Computed values

## Li$_2$Au$_3$H$_6$ [No. 12]
GGA-PBE results
first-shell ⟨d⟩ at the H site: 1.704 angstrom